First-principles data

Zn3GeP2Se2 in P-4m2 was studied in r²SCAN+rVV10, quasi-harmonic to first order, where its thermal expansion coefficient along the c axis at room temperature calculated with r2SCAN equals 7.5 10⁻⁶/K.

rhombohedral YOF in R-3m was studied in r²SCAN, quasi-harmonic to first order, where its thermal expansion coefficient along the c axis at room temperature calculated with r2SCAN equals 15.8 10⁻⁶/K.